We ran HISS on N on O's site in amorphous Ga-Zn oxide (Ga:Zn = 1:2) (at an O site originally bonded to Ga at 1.89 Å, Ga at 1.95 Å, Zn at 2.09 Å, Zn at 2.15 Å, Fermi level at the conduction band minimum, against ½N2 and ½O2) (remark: a learned potential made the glass; not checked against measurements, and a related check on crystals missed; one site in one model; may include the glass's own relaxation) and found that its charged-state formation energy (q = +1) is 5.69 eV and its charged-state formation energy (q = -1) is 2.97 eV. When hydrogen at an interstitial site adjacent to nitrogen at the oxygen position in monoclinic IGZO (P2/m, No. 10) (cation-ordered structure, O site coordinated by 2 Ga + 2 Zn, average distance 2.03 Å, total magnetic moment 1 μB for q = +1 and 0 μB for q = 0, metastable configuration for q = +1) is calculated with DD-r2SCAN (remark: one charge is never the lowest (negative U); the pair isn't bound at some charges), the configuration-coordinate difference ΔQ between the q = +1 and q = 0 equilibrium geometries is 4.02 amu^½ Å and the max. atomic displacement, +1/0 is 0.41 Å. When the reaction SiH3Cl* → SiH2Cl* + H* on Si-terminated MnP-type RhSi(011) (axes b < a < c) precovered with 15.2 F per nm² (1.58 nm² cell) is calculated with harmonic transition-state theory on optB88-vdW//rev-vdW-DF2 (remark: the same calculation in rev-vdW-DF2 missed its lab check on clean surfaces' barriers; the surface itself rearranges; the layer rearranges into a lower form than its reference; an adsorbed state may be short-lived; the layer has a lower arrangement that the search missed; counts from the reactant's rearranged layer; the top may be too high, as its layer is in a higher form than the reactant's; may include a further rebuilding of the surface; the layer is metastable; a lower path, on which other bonds change too, may exist; only an estimate, as no saddle converged; may be too fast, as any rise to the separated fragments isn't counted; a reactant or product has no intact minimum), the log10 of the rate constant of the forward reaction in s⁻¹ at 200 °C is -12.1, the log10 of the rate constant of the forward reaction in s⁻¹ at 300 °C is -8.3 and the log10 of the rate constant of the forward reaction in s⁻¹ at 400 °C is -5.6. We ran PBEsol ΔSCF on r2SCAN geometries on a carbon self-interstitial adjacent to a germanium substitutional in cubic diamond (carbon) (charge -2, atom: Ge with 5 C at 1.80 to 2.05 Å, part of the defect) (remark: such values missed their lab check; one k-point can split like atoms by about 0.3 eV) and found that its Ge 2p binding energy minus that of germanium substituting for carbon in charge state 0 is -2.59 eV.